Calculated properties

Compound & Space group & System & Functional & Remark & Result \\
\hline
intermetallic Y2Pd & I4/mmm & - & DFT-r2SCAN & - & enthalpy of formation -0.6 eV/atom \\
yttrium silicide (Y2Si3) & Immm & (010) slab & r²SCAN+rVV10 & - & workfunction 4.9 eV \\
Mg4CdO5 & C2/m & (101) surface & DFT-r2SCAN & - & ionization energy 5.2 eV \\
Tl2Ti2O5 & C2/m & - & DFT-r2SCAN & - & cell volume per atom 16 Å³/atom \\
sodium copper selenide (NaCuSe) & P4/nmm & - & DFT-r2SCAN & - & modulus of rigidity (G) 23 GPa; modulus of elasticity 60 GPa \\
intermetallic Nb2Fe3Al3 & R-3m & - & DFT-r2SCAN & - & theoretical density 6.29 g/cm^3; energy relative to the most stable decomposition products 35 meV atom⁻¹; crystal binding energy relative to isolated atoms 4.98 eV/atom; density of states at the Fermi energy 0.64 per eV per atom \\
potassium lithium zinc sulfide (K2Li2Zn3S5) & I-4 & (213) slab & DFT-r2SCAN & - & surface energy per unit area 0.4 J m-2 \\
BaZn(O2)2 & I-42d & - & DFT-r2SCAN & - & theoretical density 4.94 g/cm^3; energy relative to the most stable decomposition products 240 meV atom⁻¹; crystal binding energy relative to isolated atoms 3.83 eV/atom \\
cesium lanthanum bismuth telluride (Cs5LaBi4Te10) & Cmcm & - & DFT-HSE06 & - & theoretical band-gap energy (incl. SOC) 1.09 eV \\
CeNi2Cu3 & P6/mmm & - & DFT-PBEsol & - & cell volume per atom 14 Å³/atom \\
K2CuVTe4 & Fddd & temperature: 300, carriers: electrons, doping: 19 & DFT-r2SCAN & - & AMSET electron mobility along the second-best axis at room temperature 5 cm²/Vs; Fröhlich scattering fraction for electrons in the impurity-free crystal at room temperature 100 %; 1/τ_POP (electrons, pure crystal, 300 K) 130.6 per ps; electron mobility at n = 10¹⁹ cm⁻³ and 300 K (AMSET) 12 cm²/Vs; σ (AMSET, n_e = 10¹⁹ cm⁻³, T = 300 K) 19 S/cm; peak n-type thermoelectric power factor S²σ at room temperature along the most favorable axis, from AMSET 37.2 μW/(cm K²) \\
TlGa9(OH)10F20 & P-1 & - & derived from HSE06, and from the study of self-trapping (r²SCAN, with the carrier's self-interaction removed), with any spin-orbit correction & - & theoretical E_g (incl. any SOC shift) − STH level depth 1.72 eV \\
Ba3Tb2O6 & P42/mnm & - & DFT-HSE06 & 4f levels left out & theoretical smallest direct gap 4.11 eV \\
lead hafnium oxide (Pb2Hf4O11) & P-1 & - & DFT-r2SCAN & - & cell volume per atom 13 Å³/atom \\
RaSmCdPSe2 & Pnma & - & DFT-r2SCAN & - & clamped-ion permittivity ε_∞ computed with the r2SCAN functional 7.63 \\
Ag2AlBSe4 (110) surface & I-4 & - & DFT-r2SCAN & - & surface energy per unit area 0.5 J m-2 \\